Simulation summary

According to RPBE, Si-site Ag at the coincidence heterointerface of CoSi$_2$(111) (Si termination) with TaN(0001) (WC prototype, Ta termination) (solute coverage 1 atom per 0.86 nm², 7:12 coincidence cell, 10.9° rotation, TaN strained -2.2% and -2.2%) (remark: the same calculation in r2SCAN missed its lab check; an idealized interface, with no sites tried inside the TaN; the conductor would break within itself first) has a solute-induced change in the work of separation per solute atom in the Rice-Wang model, solute on the CoSi$_2$ side after fracture (negative = embrittling) of -0.47 eV. At the r²SCAN level, S_Sc at the CSL interface between Al$_3$Sc(111) and wurtzite AlN(000-1) with N termination of the AlN (solute coverage 1 atom per 1.16 nm², 4:13 coincidence cell, 13.9° rotation, AlN strained 3.2% and 3.2%) (remark: this method missed its lab check; an idealized interface, with no sites tried inside the AlN; the conductor would break within itself first; the fracture surfaces are metastable) shows a solute-induced change in the work of separation per solute atom in the Rice-Wang model, solute on the Al$_3$Sc side after fracture (negative = embrittling) of -1.16 eV and a segregation-induced change in W$_{sep}$ per unit area (solute staying on the Al$_3$Sc fracture surface) of -0.16 J/m^2. At the GGA-PBEsol level, antimony at the (10-11)[1-210] symmetric tilt grain boundary in hcp ruthenium (solute coverage of one atom per 0.66 nm²) (remark: only its sign in r2SCAN was checked against measurements) shows a free-surface minus interface segregation energy per solute atom (Rice-Wang, negative = embrittling), with the most stable site on either fracture surface of -2.95 eV. According to GGA-PBEsol, F_i at the t-MoSi$_2$(110)/Ru(0001) commensurate interface (interfacial solute density of one atom per 1.24 nm², 7:19 surface cells in coincidence at 4.2°, ruthenium layer strained by 1.6% and 1.3%) (remark: the same calculation in r2SCAN missed its lab check; an idealized interface, with no sites tried inside the Ru; the conductor would break within itself first) has a Rice-Wang change in cleavage work per impurity atom (negative when embrittling), impurity left on the Ru side of the cleaved interface of -3.35 eV. At the r²SCAN level, Si replacing Ta at the (10-12) twin boundary in TaN with the WC structure (solute coverage of one atom per 0.69 nm²) (remark: not checked against measurements) shows a free-surface minus interface segregation energy per solute atom (Rice-Wang, negative = embrittling), with the most stable site on either fracture surface of -2.18 eV, a ΔW$_{sep}$ (solute at its lowest-energy fracture-surface site) of -0.51 J/m^2 and a free surface segregation energy E$_{seg}$ (bulk TaN substitutional reference, solute in its lowest-energy site on either fracture surface, exothermic negative) of -4.17 eV. At the RPBE level, Si substituting for Al at the coincidence interface of IrAl(110) with Ta-terminated WC-type TaN(0001) (one solute atom per 1.14 nm², matched at 9:16 surface cells, rotated by 5.9°, TaN strained by -0.4% and -4.2%) (remark: the same calculation in r2SCAN missed its lab check; an idealized interface, with no sites tried inside the TaN; the conductor would break within itself first) shows a solute-induced change in the work of separation per solute atom in the Rice-Wang model, solute on the IrAl side after fracture (negative = embrittling) of -0.21 eV. According to RPBE, Ru substituting for Co at the coincidence interface of Si-terminated CoSi2(111) with Ru(0001) (interfacial solute density of one atom per 0.86 nm², 7:13 surface cells in coincidence at 5.2°, ruthenium layer strained by 2% and 2%) (remark: the same calculation in r2SCAN missed its lab check; an idealized interface, with no sites tried inside the Ru; the conductor would break within itself first) has a solute-induced change in the work of separation per solute atom in the Rice-Wang model, solute on the CoSi$_2$ side after fracture (negative = embrittling) of 0.82 eV. At the GGA-PBEsol level, Ru substituting for Si at the coincidence interface of tetragonal WSi2(110) with Ti-terminated TiN(111) (one solute atom per 0.71 nm², matched at 4:9 surface cells, rotated by 0.2°, TiN strained by 1.2% and 0.4%) (remark: the same calculation in r2SCAN missed its lab check; an idealized interface, with no sites tried inside the TiN; the conductor would break within itself first) shows a solute-induced change in the work of separation per solute atom in the Rice-Wang model, solute on the WSi$_2$ side after fracture (negative = embrittling) of -0.92 eV. At the r²SCAN level, W at the Ru(0001)/β-Si$_3$N$_4$(0001) coincidence interface (solute coverage 1 atom per 1.58 nm², 25:3 coincidence cell, 30° rotation, Si$_3$N$_4$ strained 2.6% and 2.6%) (remark: this method missed its lab check; an idealized interface, with no sites tried inside the Si3N4; the fracture surfaces are metastable; includes a transfer of charge that parted faces wouldn't have) shows a solute-induced change in the work of separation per solute atom in the Rice-Wang model, solute on the Si$_3$N$_4$ side after fracture (negative = embrittling) of 2.47 eV and a segregation-induced change in W$_{sep}$ per unit area (solute staying on the Si$_3$N$_4$ fracture surface) of 0.25 J/m^2. At the r²SCAN level, Cu segregated to the coincidence interface between W(001) and TiN(001) (solute coverage 1 atom per 0.80 nm², 8:9 coincidence cell, 45° rotation, TiN strained -0.2% and -0.2%) (remark: this method missed its lab check; an idealized interface, with no sites tried inside the TiN) shows a Rice-Wang change in cleavage work per impurity atom (negative when embrittling), impurity left on the W side of the cleaved interface of -0.15 eV and a change in ideal work of separation per area, solute remaining on the W surface of -0.03 J/m^2. According to GGA-PBEsol, Co occupying Ru sites at the coincidence-lattice interface of RuAl(110) against Ta-terminated TaN(0001) (WC structure) (solute coverage 1 atom per 1.51 nm², 6:10 coincidence cell, 24.7° rotation, TaN strained 1.6% and -0.5%) (remark: the same calculation in r2SCAN missed its lab check; an idealized interface, with no sites tried inside the TaN; the conductor would break within itself first) has a solute-induced change in the work of separation per solute atom in the Rice-Wang model, solute on the RuAl side after fracture (negative = embrittling) of 0.16 eV. According to GGA-PBEsol, Ru solute at the Σ7(321)[-111] STGB of fcc Rh (solute coverage of one atom per 0.81 nm²) (remark: only its sign in r2SCAN was checked against measurements) has a free-surface minus interface segregation energy per solute atom (Rice-Wang, negative = embrittling), with the most stable site on either fracture surface of -0.05 eV.